First-principles data

* Zn5BeSe4Br4 (space group P-42m): G0W0 with spin-orbit coupling calculated band-gap energy 4.10 eV
* Na2ZnSn4Ge (space group Cc): HSE06 hybrid DFT calculated band-gap energy 0.70 eV
* karrooite (MgO5Ti2) (space group Cmcm): r²SCAN+rVV10 calculated band-gap energy 3.27 eV [lab value: band gap 3.4 eV (pseudobrookite)]
* O4SrW (space group Ia-3d): r²SCAN+U calculated band-gap energy 5.05 eV
* ZrCl2 (space group P63/mmc): G0W0 with spin-orbit coupling calculated band-gap energy 1.49 eV
* tetragonal STl (space group I4/mcm): HSE06 hybrid DFT calculated band-gap energy 1.07 eV [lab value: band gap 0.9 eV]
* C3Hf4 (space group Cmmm): r2SCAN meta-GGA calculated band-gap energy 0.00 eV
* As6Mg3Si3TeZn (space group R3): r²SCANh calculated band-gap energy 2.27 eV
* Be2TaN3 (space group Cc): r2SCAN meta-GGA calculated band-gap energy 2.15 eV
* Ca4O3 (space group R-3m): rev-vdW-DF2 calculated band-gap energy 0.00 eV
* CsF3Pb (space group P4mm): r²SCAN+rVV10 calculated band-gap energy 3.72 eV
* zinc-blende NSc: r2SCAN meta-GGA calculated band-gap energy 2.83 eV [lab value: NSc (Fm-3m): band gap 0.9 eV]